gas-phase dissociation GeEt3Cl⁻ → GeEt3⁻ + Cl / ωB97M-V//ωB97X-D3(BJ) (remark: not checked against measurements; the ion is at best metastable; a dipole-bound anion wouldn't show in this basis) / dissociation energy D_0: 2.90 eV
Al(iPr-amd)I2(ads) on CoAl(110) (Al/Co surface plane), iPr-amd: N,N'-diisopropylacetamidinate / RPBE//rev-vdW-DF2 (remark: the same calculation in rev-vdW-DF2 missed its lab check on binding energies; an adsorbate has partly split) / Gibbs adsorption energy within the harmonic approximation at 200 °C and 10 Pa: 0.05 eV / Gibbs adsorption energy within the harmonic approximation at 300 °C and 10 Pa: 0.36 eV / Gibbs adsorption energy within the harmonic approximation at 400 °C and 10 Pa: 0.67 eV
gaseous RhCl(CO), name: carbonylchlororhodium / ωB97M-V//ωB97X-D3(BJ) (remark: a ground state's spin is unsure) / energy change on structural relaxation of the cation after vertical ionization: -0.65 eV / ΔE_relax (anion, neutral geometry → anion geometry): -0.16 eV
scandium iron boride (ScFeB4) [Pbam, no. 55], r2SCAN structure, axes c < a < b / LAK / G/A (ballistic) across (111): 0.269 ×10¹⁵ S/m²
(21-30) 180° domain wall in wurtzite ZnO, an IDB* with a kink every 2½ cells, whose step moves those kinks, at -1% biaxial strain across the polar axis / r2SCAN+rVV10 (remark: not checked against measurements; small changes of the gap are unreliable) / calculated bandgap (of a single domain, on the supercell's k-mesh): 1.20 eV / calculated bandgap (with the walls, on the supercell's k-mesh): 1.20 eV / valence-band offset relative to a single domain: 0.03 eV / ΔE_CBM (vs. single domain): 0.03 eV
CoSi2(111) (bare, Si-Co-Si termination), surface Si atom (bonded to 4 Co and 2 Si, and to O of the adsorbate; 3.1 Å below the adsorbate-free surface's top heavy atom) beside reacted O3 (split into 2 × O (on Si) and O (on Co and Si)), coverage 0.91 per nm² / r2SCAN ΔSCF on r2SCAN+rVV10 geometries (remark: its lab check passed, but had no case like this; other products may be lower) / Si 2p3/2 core-level binding energy relative to EF (calibrated against one experimental peak): 100.08 eV / Si 2p3/2 binding energy shift relative to the substrate peak: 0.69 eV / initial-state contribution to the Si 2p3/2 core-level shift relative to the substrate peak: 0.55 eV / final-state contribution to the Si 2p3/2 core-level shift relative to the substrate peak: 0.14 eV
bare Cu(111) versus bare amorphous Al2O3, initial uptake of HfCl4 with no inhibitor, precursor at 10 Pa / transition-state theory on r2SCAN+rVV10 (no better than guessing on published processes) (remark: this method missed its lab check on sticking probabilities; first steps on ideal surfaces, not a film's selectivity; one patch of a glass that a learned potential made; the limits are for a further step that takes 1 s or no time; this approach missed its lab check on selectivity; uptake on bare Al2O3 may be too high) / lower limit of log10 of the uptake rate on Cu(111) over that on bare Al2O3 (150 °C): -3.0 / lower limit of log10 of the uptake rate on Cu(111) over that on bare Al2O3 (250 °C): -5.5 / lower limit of log10 of the uptake rate on Cu(111) over that on bare Al2O3 (350 °C): -7.2 / upper limit of log10 of the uptake rate on Cu(111) over that on bare Al2O3 (150 °C): 0.0 / upper limit of log10 of the uptake rate on Cu(111) over that on bare Al2O3 (250 °C): 0.0 / upper limit of log10 of the uptake rate on Cu(111) over that on bare Al2O3 (350 °C): 0.0
an O vacancy near the interface of amorphous HfO2 on amorphous InGaZn4O7, 0.6 Å into the amorphous InGaZn4O7 from interface 1, at a site bonded to 1 Ga + 1 Hf + 1 Zn, Fermi level at the VBM of amorphous InGaZn4O7, against O2 molecules / HISS (remark: one site in one model; not checked against measurements) / E_form(q = 0): 5.02 eV
solid Sn(C10H18P2) (C10H18P2 has SMILES CC(C)(C)C1=PC(C(C)(C)C)=P1), molecular crystal, space group C2/c, 2 formula units per primitive cell / rev-vdW-DF2 (remark: this method missed its lab check on differences between like compounds) / ZPE correction to the sublimation energy: -0.6 kJ/mol
gaseous Fe(PF3), name: (trifluorophosphine)iron / r2SCAN-D4//ωB97X-D3(BJ) (remark: not checked against measurements; a ground state's spin is unsure) / vertical ionization energy: 6.96 eV / adiabatic ionisation energy: 6.86 eV / VEA: 0.79 eV / EA_adiab: 1.02 eV
aluminum arsenide (AlAs), point defect Rh_Al / r²SCAN / Bader charge of the Rh atom in charge state +2: -0.01 e
polar orthorhombic (Pca21) HfO2 with Y on 6.25% of the cation sites, compensating vacancies on 1.56% of the O sites and uncompensated vacancies on 1.56% of the O sites, stress-free, one quasi-random Hf30Y2O62 cell, single domain, axis 1 the long one and 3 along the polarization as counted from fluorite / DFT-LDA (remark: not checked against measurements) / stress-form piezoelectric constant (e33): -1.50 C/m² / stress-form piezoelectric constant (e31): -0.94 C/m² / stress-form piezoelectric constant (e32): -1.25 C/m² / stress-form piezoelectric constant (e15): -0.08 C/m² / stress-form piezoelectric constant (e24): 0.74 C/m²
Al-doped HfO2/SiO2 on Si(001), Si atom (bonded to 4 O at 1.61 to 1.62 Å; 2.9 Å into the amorphous SiO2 from the SiO2/HfO2 interface nearest the channel's upper face) in a stack / HSE (remark: one small model of the interface) / IAO partial charge on Si in the ground state: 1.82 e
bare Ru(0001) slab, (cyclopentadienyl)tris(dimethylamido)hafnium adsorbed on a full inhibitor layer of HCOOH (bound by HCOOH → CHO2* + ½ H2; 7.6 per nm²), 1.57 nm² cell, gas at 10 Pa / transition-state theory on optB88-vdW//r2SCAN+rVV10 (remark: not checked against measurements; with estimated vibrations) / common logarithm of the fraction of sites occupied by the intact molecule at equilibrium at 250 °C, disregarding reactions: -4.3
LaHg3 intermetallic [P63/mmc, no. 194], r2SCAN structure / LAK / mean Fermi velocity vF: 5.22 ×10⁵ m/s
Hf0.5Zr0.5O2 (polar orthorhombic, No. 29) doped with Gd and Ta on 3.12% and 3.12% of the cation sites respectively, stress-free, one quasi-random Hf15Zr15GdTaO64 cell, single domain, axis 1 the long one and 3 along the polarization as counted from fluorite / r2SCAN+rVV10 (remark: not checked against measurements) / stress-form piezoelectric constant (e33): -1.59 C/m² / stress-form piezoelectric constant (e31): -1.75 C/m² / stress-form piezoelectric constant (e32): -1.68 C/m² / stress-form piezoelectric constant (e15): -0.26 C/m² / stress-form piezoelectric constant (e24): 0.70 C/m²